DFT results

r2SCAN+rVV10 run on amorphous HfO2 with 6.7 OH per nm², RuO4 adsorbed, 1.19 nm² cell (remark: a structure isn't fully relaxed; one patch of a glass that a learned potential made) finished: shortest distance from the molecule's O to the surface's Hf = 2.46 Å, net Bader charge of the adsorbed molecule = -0.26 e
r2SCAN+rVV10//rev-vdW-DF2 run on CH2C(CH2)NCCH2 on the Al-terminated (001) surface of θ-phase CuAl2 (remark: the same calculation in rev-vdW-DF2 missed its lab check; the surface itself rearranges) finished: formation energy (against CH4(g), NH3(g) and H2(g)) = 5.25 eV
rev-vdW-DF2 + harmonic transition-state theory run on N penetration into Mo(110), adsorbed nitrogen at 10.7 atoms per nm² (6 per cell), only the most loosely bound atom below the surface, moving from its most favorable site at most 2.15 Å deep to the most favorable one between 2.15 and 4.3 Å deep (remark: not checked against measurements) finished: log10 of the rate constant in s⁻¹ (200 °C) = -6.4, log10 of the rate constant in s⁻¹ (300 °C) = -3.0, log10 of the rate constant in s⁻¹ (400 °C) = -0.6
LAK on r2SCAN geometries run on amorphous form of InGaZnO4, H atom (neighbours Ga at 1.57 Å (which has 4 O); nearest O at 2.39 and 2.56 Å) at interstitial H (charge -1; as H on metal; nearest metals Ga at 1.6 Å, In at 2.5 Å, In at 2.8 Å, In at 3.1 Å and Ga at 3.2 Å) (remark: such values missed their lab check, which had only other elements; a learned potential made the glass; usually not the lowest form at this charge) finished: quadrupole coupling C_Q of ²H = 0.074 MHz, field-gradient asymmetry η = 0.01